Calculated properties

We ran r²SCAN with HSE06 band edges on Cl substituting for O in Ag<sub>25</sub>Bi<sub>3</sub>O<sub>18</sub> [P-3] (site 6g at 0.16 0.46 0.06, in equilibrium with the phases into which the crystal would decompose) (remark: further charges may be stable) and found that its defect formation energy E^f for a mid-gap Fermi level is 0.35 eV.